First-principles data

1. P at the Se site of a free-standing 2H-phase Janus WSSe monolayer: HSE06 (remark: such values missed their lab check) (0/-) thermodynamic transition level above the valence band edge 0.56 eV, (0/-) thermodynamic transition level below the conduction band edge 1.68 eV, CTL (0/-1) w.r.t. vacuum -5.26 eV